Q: What does harmonic transition-state theory on optB88-vdW//rev-vdW-DF2 give for the reaction Zr(MeCp)2* → Zr(cyclo[C(CH3)CHCCHCH])(MeCp)* + H* on Al-terminated D023-ZrAl3(110) (remark: the same calculation in rev-vdW-DF2 missed its lab check on barriers; the barrier may be too low, as DFT didn't follow the whole path)?
A: The log10(k1/s⁻¹), forward step, T = 200 °C is 6.4, the log10(k1/s⁻¹), forward step, T = 300 °C is 7.6 and the log10(k1/s⁻¹), forward step, T = 400 °C is 8.5.

Q: What does RPBE ΔSCF on r²SCAN+rVV10 geometries give for a surface Ru atom (bonded to 9 Ru, and to W of the adsorbate; level with the adsorbate-free surface's top heavy atom) beside the adsorbed product of the step W(CO)6 → W(CO)5* + CO* on bare Ru(0001) (coverage 0.99 per nm²) (remark: its lab check passed, but had no case like this; the product may have lower forms)?
A: The Ru 3d5/2 binding energy (referenced to the Fermi level, calibrated to one measured line) is 279.67 eV and the Ru 3d5/2 relative binding energy (substrate line set to zero) is -0.32 eV.

Q: What does r²SCAN on HSE06 geometries give for vanadium at the silicon position paired with antisite carbon on the silicon sublattice in 4H-SiC (4H polytype, charge 0, spin 1/2, on the quasi-cubic site of Si and the quasi-cubic site of Si, about C1 symmetry, nucleus: V with 4 C at 1.96 to 1.99 Å, part of the defect and with the most spin) (remark: not checked against measurements)?
A: The eQV_zz/h (⁵¹V) is 4.07 MHz.

Task: estimate the HSE06 ΔSCF on r²SCAN+rVV10 geometries result for a C atom (in C5H7O2; bonded to 3 H and C; one of 2 alike) of reacted acetylacetone (enol) (split into C5H7O2 (on La) and H (on O)) on hydroxylated hexagonal La2O3(0001) surface at a coverage of 10.0 OH nm⁻² (0.83 nm⁻² coverage) (remark: its lab check passed, but had no case like this; one of several forms of this termination; the surface is metastable, as it has a lower form; other products may be lower; a little less sure, as it converged slowly).
Answer: C 1s core ionization energy (relative to the vacuum level of the surface with no adsorbate, calibrated using one experimental peak) 289.22 eV

Task: estimate the RPBE//rev-vdW-DF2 result for the reaction Si2Cl6* → 2 SiCl3* on Co/Si-terminated CoSi(100) precovered with 6.8 Cl per nm² (periodic surface cell of 1.17 square nanometres) (remark: the layer rearranges into a higher form than its reference, and a lower one may exist; only an estimate, as no saddle converged; the reactant is unbound in this method, so this means little).
Answer: activation energy from the adsorbed reactant 5.80 eV

Q: What does r²SCAN+rVV10 with HSE06 band edges give for manganese at the magnesium position (Mn(Mg)) in Mg3CdTe4 [P-43m, #215] (alloy with ordered site occupancies) (remark: a charge may not be stable; a further charge may be stable; this method missed its lab check)?
A: The highest stable charge state is 1 e and the lowest stable net charge is 0.00 e.

Q: What does rev-vdW-DF2//r²SCAN+rVV10 give for the ligand transfer F* + SiHCl(CH3)2 → H* + SiFCl(CH3)2, which hands H to a top Hf atom (originally bonded to 6 F) on amorphous HfF4 model (in-plane supercell area: 1.39 nm2) (remark: not checked against measurements; one site of one small amorphous model)?
A: The ΔE_ads before reaction (negative if bound) is -0.69 eV, the energy of the separated products relative to the separated reactants is 0.90 eV, the E(adsorbed products) − E(separated reactants) is 0.33 eV and the energy change on desorption of the gaseous product is 0.57 eV.

Q: What does r²SCAN+rVV10//rev-vdW-DF2 give for the reaction H2* → 2 H* on Cl-precovered (7.8 nm⁻²), Si-terminated NiSi2(111) (periodic surface cell of 1.15 square nanometres) (remark: not checked against measurements)?
A: The reaction energy at infinite separation of the adsorbed species is 0.22 eV.

Task: estimate the G0W0@ωB97X-D3(BJ)//ωB97X-D3(BJ) result for gaseous W(PF3)2 (name: bis(trifluorophosphine)tungsten) (remark: not checked against measurements).
Answer: vertical ionization energy from occupied level 13 (counted from the HOMO, degenerate levels as one) 18.7 eV, vertical ionization energy from occupied level 14 (counted from the HOMO, degenerate levels as one) 18.9 eV, vertical ionization energy from occupied level 15 (counted from the HOMO, degenerate levels as one) 21.9 eV, vertical ionization energy from occupied level 16 (counted from the HOMO, degenerate levels as one) 37.5 eV and vertical ionization energy from occupied level 17 (counted from the HOMO, degenerate levels as one) 39.0 eV

Task: estimate the result of a mean-field microkinetic model on rev-vdW-DF2 (worse than guessing on published processes) for thermal ALD of Cu on Cu(111) from Cu(hfac)2, then H2O (doses: 10 Pa for 2 s then 100 Pa for 10 s, with 5 s purges, hfac: hexafluoroacetylacetonate) (remark: this model missed its lab check; the precursor already loosens a ligand as it lands; the model has no sink for the precursor's carbon, so any that stays limits growth; saturation is unsure, as dense layers rebuild the surface; self-limited growth, with solid C favoured).
Answer: net Cu growth per cycle at 400 °C 0.86 atoms/nm²

Task: estimate the r²SCAN molecular dynamics result for the recoil ejection of O from the surface of bare amorphous Al2O3 (kick along the outward normal to the O atom, which has 2 O-Al bonds to the surface and is outermost, 1.11 nm² cell at 0 K, one trajectory after a recoil of 11.21 eV) (remark: a learned potential made the glass).
Answer: height gained by the oxygen atom after 56.4 fs 3.52 Å, height gained by the oxygen atom after 71.29 fs 4.01 Å and height gained by the oxygen atom after 89.53 fs 4.55 Å

Q: What does r²SCAN give for an H atom (of a hydroxyl; nearest O at 0.993 and 1.69 Å; its O has Zn at 1.91 Å (which has 4 O), Zn at 1.99 Å (4 O), Ga at 2.35 Å (5 O)) at interstitial H (charge +1; as a hydroxyl; nearest metals Zn at 2.2 Å, Zn at 2.5 Å, Ga at 2.7 Å, Zn at 2.7 Å and Ga at 2.8 Å) in Ga-Zn-O in the amorphous phase (Ga:Zn at. ratio 1:1) (remark: such values missed their lab check, which had only other elements; a learned potential made the glass; includes a lasting rearrangement of the glass)?
A: The electric quadrupole coupling constant C_Q of the ²H nucleus is 0.210 MHz and the electric field gradient asymmetry parameter is 0.07.

Task: estimate the HSE06 on r²SCAN+rVV10 geometries result for a bilayer of GaSe-type In2SeTe (Se-In-In-Te from the bottom) on GaSe-type In2SeTe (Te-In-In-Se from the bottom) in AbbA BccB stacking (sites lettered from the bottom, anions in capitals) (remark: not checked against measurements).
Answer: atom-averaged electrostatic potential of the upper layer minus that of the lower layer 26.2 mV

Task: estimate the r²SCAN result for Ni2AuSn4 [R-3m, #166] (remark: not checked against measurements).
Answer: open Fermi surface sheets as a percentage of total Fermi surface area 90 % and closed electron pockets, proportion of FS area 10 %

Q: What does r²SCAN ΔSCF on r²SCAN+rVV10 geometries give for an N atom (in C4H12N2Si; bonded to 2 C and Si; accepting an H bond from N; one of 2 alike) of the adsorbed product of the step N-SiH(NMe2)2* + H → N-Si(NMe2)2* + H2 (earlier: SiH(NMe2)3 binds at N-H and loses NMe2 as HNMe2) on (0001) surface of β-Si3N4 with NH2 and NH coverages of 6.0 and 6.0 nm⁻² (0.67 nm⁻² coverage) (remark: not checked against measurements; the product may have lower forms)?
A: The ΔBE(N 1s) vs. N bonded to 2 C and Si in SiH(NMe2)3(g) is -1.06 eV, the N 1s XPS binding energy shift due to initial-state effects, relative to N attached to 2 C and Si in 3DMAS vapor is -0.03 eV and the final-state component of the N 1s XPS shift relative to N with 2 C and Si neighbors in gaseous tris(dimethylamino)silane is -1.03 eV.

Q: What does HSE06-D3(BJ)//r²SCAN+rVV10 give for the reaction Ca* + 2 HCl(g) + pyridine(g) → Ca vacancy holding 2 H + CaCl2(py)(g) (py = pyridine) at a top Ca atom (originally bonded to 5 O) on clean (100) surface of CaO (in-plane supercell area: 1.37 nm2) (remark: not checked against measurements)?
A: The overall reaction energy per removed atom is -0.97 eV.